{"formula": "interstitial H near the interface of SiO2 on Si(110)", "case": "5.2 Å into the amorphous SiO2 from interface 2, bonded to 1 O at charge +1, bonded to 1 Si at charge -1", "xc": "hybrid DFT (HSE06)", "remark": "one site in one model; shallow levels aren't counted; its depth differs with its charge", "equilibrium charge state for any Fermi level position in the Si gap [e]": 1}
{"formula": "Si dangling bond (backed by two Si and one O) with added NH2 near the interface of HfO2/SiO2 on Si(001)", "case": "0.6 Å into the Si from interface 1, the upper (001) face of Si against SiO2", "xc": "hybrid DFT (HSE06)", "remark": "one site in one model; shallow levels aren't counted; a lower structure may be missing", "equilibrium charge state for any Fermi level position in the Si gap [e]": 0.00}